Calculated properties

We ran r2SCAN on the Mg-Ni-Pt compound Mg₄NiPt₅ [P4/mmm, No. 123] and found that its electrons per atom (filled shells, Ni 3d) is 8.7, its band centre from the Fermi level (filled shells, Ni 3d) is -2.12 eV, its electrons per atom (filled shells, Pt 5d) is 9.3 and its band centre from the Fermi level (filled shells, Pt 5d) is -3.31 eV.